Computed values

Compound	Symmetry	Case	Method	Remark	Result
OH/H-terminated Si(100)-(2×1) (one of each per dimer, all OH on the same side of the dimer row)	-	O atom (in a molecule with no bond to the surface; bonded to H and C; accepting an H bond from O, donating an H bond to O) of intact adsorbed EtOH, coverage 0.85 per nm²	r2SCAN ΔSCF on r2SCAN+rVV10 geometries	not checked against measurements	core-level O 1s binding-energy shift (relative to O bonded to H and C in gaseous EtOH) -1.63 eV; initial-state part of the O 1s shift (relative to O bonded to H and C in gaseous EtOH) 0.25 eV; final-state (screening) part of the O 1s shift (relative to O bonded to H and C in gaseous EtOH) -1.88 eV
SiCl2I2 adsorbed on the Si-terminated Mo3Si(110) surface	-	-	RPBE//rev-vdW-DF2	the same calculation in rev-vdW-DF2 missed its lab check on binding energies	harmonic Gibbs free energy of adsorption at 10 Pa and 200 °C 0.76 eV; harmonic Gibbs free energy of adsorption at 10 Pa and 300 °C 1.03 eV; harmonic Gibbs free energy of adsorption at 10 Pa and 400 °C 1.30 eV
Cu	Fm-3m	interstitial H paired with Mn substituting for Cu, 108-site supercell, 1.80 Å apart, sharing 3 host neighbours, H beside 3 Cu	r2SCAN meta-GGA	-	excess relaxation volume of the pair over the two separated defects combined 1.0 Å3; maximum host-atom displacement 0.13 angstrom; partial charge on manganese from Bader analysis 0.76 e; minimum Mn-Cu distance 2.53 angstrom; offset Δr(Mn) from the lattice site 0.04 angstrom; partial charge on hydrogen from Bader analysis -0.33 e
bare Mo(110) surface	-	reaction Mo(CO)6 → Mo(CO)5* + CO* at a full inhibitor layer of 1,3-dimethylimidazol-2-ylidene (bound by IMe → C5H7N2* + ½ H2; 2.6 per nm²), less one molecule per cell,, 1.54 nm² cell	rev-vdW-DF2//r2SCAN+rVV10	not checked against measurements	reaction energy from the separated reactants to the adsorbed products -4.54 eV
Ti5Si3	P63/mcm	dissolved Ru, rich limits set by the pure elements or spontaneous vacancies, ignoring other compounds	PBEsol on r2SCAN geometries	not checked against measurements	Q_int (equilibrium, Ti-rich, from the most stable site) 1.79 eV; Q_int (equilibrium, Si-rich, from the most stable site) 2.90 eV
aqueous half-reaction [Cu(C2H7NO)2(H2O)2]²⁺ + e⁻ ⇌ [Cu(C2H7NO)2]⁺ + 2 H2O	-	ligand, in any protonation state: ethanolamine	ωB97M-V/C-PCM//B3LYP-D4 with no outer waters and a literature proton hydration energy	the same calculation in ωB97M-V/SMD missed its lab check	standard reduction potential vs. SHE 0.57 V
sinoite (Si2N2O)	-	Sb(Si) defect, in its lowest form at each charge	r2SCAN meta-GGA	not checked against measurements	donor level (+1/0) above Ev 2.39 eV; pressure derivative of the (+1/0) level position above the valence-band maximum 31 meV/GPa; pressure coefficient of the energy separation from the (+1/0) level up to the CBM 36 meV/GPa
porous low-k organosilicate glass (SiCOH) with two methyl groups per three Si atoms (simulated as Si27C18O45H54)	-	reaction Si-CH3 + H2 → Si-H + CH4 of one molecule with one Si-CH3 bond, at one 1.84 Å bond picked as typical, with the attacked Si bonded to 3 O and 1 C, and the leaving C to 3 H and 1 Si at angles of 111°, 111° and 112° to the bond	transition-state theory on r2SCAN+rVV10	not checked against measurements; the glass is a bond-switching model; other bonds change too; no tunnelling or back reaction	log₁₀ A (pre-exponential factor A in s⁻¹, with zero-point correction, 900 °C) 8.2
one Mo atom on unsupported 1H-MoS2 monolayer at 6% biaxial tensile strain with a closest pair of S vacancies split between the two faces	-	where it lands, in a periodic sheet of 79 atoms	HSE06+rVV10 on r2SCAN+rVV10 geometries	the spin state depends on the k-mesh	E_HOMO − E_vac (atom side) -5.91 eV; LUMO energy relative to the vacuum level on the atom's side -5.26 eV
Pt(111) + 5.0 Cl/nm² (adsorbed on the bare surface)	-	reaction Cl(g) → Cl(surface), 0.80 nm² cell	RPBE//r2SCAN+rVV10	r2SCAN+rVV10 missed its lab check; r2SCAN+rVV10's magnetism here may be an artefact	average reaction energy from zero to this coverage -2.15 eV
a-SiO2 (4.1 OH/nm²)	-	reaction Mo(CO)6 → Mo(CO)5* + CO at a full inhibitor layer of trimethoxy(phenyl)silane (bound by SiPh(OMe)3 + H* → SiC8H11O2* + CH4O; 2.1 per nm²), 1.45 nm² cell	optB88-vdW//r2SCAN+rVV10	not checked against measurements; one patch of a glass that a learned potential made; the slab has a lower form	reaction energy from the separated reactants to the adsorbed products 1.10 eV; energy of the separated products relative to the separated reactants 0.55 eV
the gas-phase dissociative electron attachment e⁻ + Mo(CO)2(PMe3) → Mo(CO)2⁻ + PMe3	-	-	ωB97M-V//ωB97X-D3(BJ)	not checked against measurements	thermodynamic threshold (T = 0 K) 1.20 eV
wurtzite GaN alloyed with Sr and Ti at 8.33% and 8.33% of the cation sites, respectively	-	stress-free, one quasi-random Ga40Sr4Ti4N48 cell, single domain	r2SCAN+rVV10	-	clamped-ion e33 -0.89 C m⁻²; e33 (internal-strain contribution) 1.73 C m⁻²; C33 (clamped-ion) 403 GPa
corundum-type Ga2O3	-	Ta(i) defect, in the growth that favours it most, with chemical potentials relative to the elements of -2.61 eV for Ta	r2SCAN with HSE06 band edges + a hydrogenic model with r2SCAN's band mass	a lower state may be missing; not checked against measurements	E_form at the VBM (q = +2) 0.10 eV; E_form at the VBM (q = +1) 4.67 eV; E_form at the VBM (q = 0) 9.29 eV
polar orthorhombic (Pca21) ZrO2 with N on 6.25% of the anion sites and compensating vacancies on 3.12% of the O sites	-	stress-free, Zr32O58N4 cell	DFT (PBEsol)	not checked against measurements; the polar phase is strongly distorted; a more distorted form of the stress-free polar phase is lower	average high-frequency dielectric constant ε∞ 5.73
SiH(SiH3)2-H + ClO⁻ reaction (aqueous Si-H oxidation, cluster model of Si)	-	3 further explicit waters, etchant at 1 mol/L, multistep oxidation	ωB97M-V/SMD//B3LYP-D4	this method missed its lab check	G(reactant complex) − G(separated reactants) at 25 °C 39.1 kJ/mol; ΔG‡(TS1) vs. separated reactants (Si–O formation, 25 °C) 46.9 kJ/mol; Gibbs energy of the addition intermediate at 25 °C measured from the isolated reactants 44.5 kJ/mol; Gibbs energy of the second transition state relative to the separated reactants (H-O forms, Si-H breaks and O-Cl breaks, 25 °C) 99.3 kJ/mol; product-complex free energy at 25 °C, referenced to the free reactants -359.5 kJ/mol
wurtzite AlN with 25% Sc on the cation sublattice	-	stress-free, one quasi-random Al36Sc12N48 cell	r2SCAN meta-GGA	-	a-axis lattice parameter 3.223 angstrom; c-axis lattice constant 5.010 angstrom
polar orthorhombic Hf0.5Zr0.5O2 (space group 29) with cation-site Mg at 3.12% and compensating O vacancies on 1.56% of the O sublattice	-	(111) film at +1% biaxial strain, one quasi-random Zr16Hf15MgO63 cell, uniform polarization reversal with the polar and spacer layers swapping roles	r2SCAN+rVV10	-	mean anion displacement relative to the cations 0.529 angstrom; effective charge of an anion over its travel -1.96 e
a-Al2O3 (7.2 OH/nm²)	-	reaction Mo(cht)(CO)3 → Mo(cht)(CO)2* + CO (Mo(cht)(CO)3 = tricarbonyl(cycloheptatriene)molybdenum) at a full inhibitor layer of acetylacetone (enol) (bound by Hacac + OH* → C5H7O2* + H2O; 3.6 per nm²), less one molecule per cell,, 1.11 nm² cell	rev-vdW-DF2//r2SCAN+rVV10	not checked against measurements; a lower path may exist; an unconfirmed saddle; one patch of a glass that a learned potential made; the slab has a lower form	transition-state energy referenced to the reactants at infinite separation 2.39 eV; activation energy from the adsorbed state 3.01 eV; ΔETS = ETS(with inhibitor) − ETS(without inhibitor), best site on each surface 1.96 eV
TaP	I41md	free-standing 1.71 nm thick (001) film, 12 atomic layers, unlike faces with the top one Ta-terminated, 300 K, current along the less conductive in-plane <100> axis	r2SCAN meta-GGA	not checked against measurements; magnetic here, unlike the bulk, perhaps spuriously; functionals differ widely on its moments	ballistic-limit G/W 6.41 G₀/nm; Sharvin conductance per unit area 0.290 ×10¹⁵ S/m²; bulk-normalized ballistic conductance per area 5.69; bulk-normalized conductivity (CRTA, same τ as bulk) 3.73; G↑/(G↑ + G↓) in the ballistic limit (↑ = majority spin) 48 %
ZnO	-	diffusion of oxygen-site carbon via oxygen vacancies, path: the lowest for long-range travel, charge 0	r2SCAN meta-GGA	a rival form or path lies close; not checked against measurements	pressure derivative of the migration barrier, dE_m/dP 4.5 Å3; slope of migration energy vs. tensile biaxial strain in the (001) plane 83 meV/%; smallest signed change in migration barrier per unit tensile strain over all orientations, uniaxial stress along [100] -49 meV/%; highest change in migration barrier per unit tensile strain over all orientations, uniaxial stress along [100] 94 meV/%
HfO2 (polar orthorhombic, No. 29) doped with Sc and W on 6.25% and 3.12% of the cation sites respectively	-	stress-free, one quasi-random Hf29Sc2WO64 cell, single domain, axis 1 the long one and 3 along the polarization as counted from fluorite	DFT (PBEsol)	not checked against measurements	piezoelectric stress coefficient e33 -1.39 C m⁻²; piezoelectric stress coefficient e31 -1.81 C m⁻²; piezoelectric stress coefficient e32 -1.49 C m⁻²; piezoelectric stress coefficient e15 -0.28 C m⁻²; piezoelectric stress coefficient e24 0.68 C m⁻²
second intermediate in the aqueous cleavage of the Si-Si bond of Si(OSiH3)(SiH3)2-SiH3 (a cluster model of silicon under its native oxide) by F⁻	-	3 further explicit waters, etchant at 1 mol/L, associative path; at this point: with the bond broken and a new group on the center	ωB97M-V/SMD//B3LYP-D4	-	Wiberg bond index of the Si–Si bond to the leaving group 0.14; partial charge on the central Si from IAO population analysis 1.06 e; IAO charge on the leaving Si -0.24 e; Wiberg bond index of the newly formed Si–F bond 0.55
a-InGaZnO4 at a low density of 4.75 g/cm³	-	Zn atom (bonded to 4 O; 3.57 Å from the defect) at interstitial H (charge +1; as a hydroxyl; nearest metals In at 2.6 Å, In at 2.7 Å, Zn at 3.0 Å, Zn at 3.6 Å and Zn at 3.8 Å)	LAK on r2SCAN geometries	such values missed their lab check; a learned potential made the glass	C_Q(⁶⁷Zn) 27.3 MHz
Al	Fm-3m	Ag solute substituting for Al at the 60° dislocation with Burgers vector 1/2⟨110⟩, Burgers vector 1/2⟨110⟩, line along ⟨110⟩, glide plane (111), one defect per 8.5 Å of line	DFT (PBEsol)	-	Ag nearest-neighbour distance in bulk 2.84 angstrom; Löwdin charge of Ag in the bulk 0.83 e
the reaction Al(CH2CHCH2)(C2H5)* → Al(CH2CHCH2)* + C2H5* on Al/Ir-terminated IrAl(110)	-	-	rev-vdW-DF2	this method puts whole depositions too far uphill	ΔEr (each adsorbed species calculated separately) 0.37 eV
β-Si3N4	P63/m	C on N's site next to Ge on Si's site, charge -1, C1 symmetry, local vibrational mode: the only one	RPBE at r2SCAN's lattice	-	harm. freq. 1189 cm^-1
reaction RuCp2(g) + 2.024 Al(CH3)3(g) → RuAl(s) + 1.024 Al(CH3)2Cp(g) + 4/3 CpH(g) + 47/21 CH4(g)	-	-	RPBE//rev-vdW-DF2	this method missed its lab check, putting depositions too far uphill	electronic energy change of the reaction, ΔE -1.86 eV; ΔG at 200 °C with each gas at 1 bar -2.52 eV; ΔG at 300 °C with each gas at 1 bar -2.67 eV; ΔG at 400 °C with each gas at 1 bar -2.80 eV
a-HfO2 (6.7 OH/nm²)	-	C atom (bonded to 3 H and Al; C-Al 1.99 Å) of intact adsorbed AlMe3, coverage 0.84 per nm²	r2SCAN on r2SCAN+rVV10 geometries	one small patch, and a learned potential made the glass; a bond of the surface opens	atoms-in-molecules (AIM) charge on C in the ground state -0.65 e; net Bader charge of the core-ionized carbon atom, core-hole charge included -1.33 e; Bader electrons gained by the adsorbate upon core-hole creation (overestimates the charge transfer) 0.08
an isolated pair of neutral Kr and Pd atoms	-	lowest electronic state found, spin-unrestricted	scalar-relativistic r2SCAN	-	total spin squared ⟨S²⟩ at an interatomic distance of 0.3 Å 0.00; total spin squared ⟨S²⟩ at an interatomic distance of 0.35 Å 2.00; total spin squared ⟨S²⟩ at an interatomic distance of 0.4 Å 1.00; total spin squared ⟨S²⟩ at an interatomic distance of 0.45 Å 2.00; total spin squared ⟨S²⟩ at an interatomic distance of 0.5 Å 2.00; total spin squared ⟨S²⟩ at an interatomic distance of 0.6 Å 0.78
aqueous-phase reaction of the F⁻ ion with the hydrogen-terminated Si10 cage that cleaves the SiHF-Si bond at an edge site representing the (100) surface	-	3 further explicit waters, etchant at 1 mol/L, associative path	r2SCAN-D4/SMD//B3LYP-D4	this method missed its lab check; the change with temperature is unreliable; B3LYP-D4 and ωB97M-V disagree, so the saddle may be misplaced	decadic logarithm of the Eyring–Polanyi rate per bond in s⁻¹ at 80 °C with etchant at 1 mol dm⁻³ 3.8
bare Ru(0001)	-	reaction Hf(NEtMe)4 → Hf(NEtMe)3* + NEtMe* (Hf(NEtMe)4 = tetrakis(ethylmethylamido)hafnium) at a full inhibitor layer of pyridine (bound by pyridine → pyridine*; 2.5 per nm²), 1.57 nm² cell	optB88-vdW//r2SCAN+rVV10	not checked against measurements; an unconfirmed saddle; the inhibitors move aside, over an unknown barrier	transition-state energy referenced to the reactants at infinite separation 0.07 eV; activation energy from the adsorbed state 0.82 eV; ΔETS = ETS(with inhibitor) − ETS(without inhibitor), best site on each surface 2.39 eV